According to hybrid DFT (HSE06), PbMgK2 (space group Cmcm, no. 63) has a computed band gap in the presence of spin-orbit coupling of 0.00 eV.
According to DFT (r2SCAN), VPd3Pt (space group Cmcm) has a computed band gap in the presence of spin-orbit coupling of 0.00 eV.